Sc2GaAl2N5 [R-3m] was studied in PET-MAD-S 1.6 (machine-learned potential), where its volume equals 9.7 Å³ per atom.